Sr2CaCr3Ni3P6 (space group F222) by r2SCAN meta-GGA => average distance between Ca and its 22 nearest neighbours 3.484 angstrom